DFT results

| Compound | System | Method | sum of Be atomic spin populations [electrons] | sum of C atomic spin populations [electrons] | sum of Si atomic spin populations [electrons] |
|---|---|---|---|---|---|
| 4H-silicon carbide | beryllium replacing carbon (Be_C), 4H polytype, charge -1, spin 1/2, on the quasi-cubic site of C, about Cs symmetry | PBEsol on HSE06 geometries | 0.29 | 0.34 | 0.37 |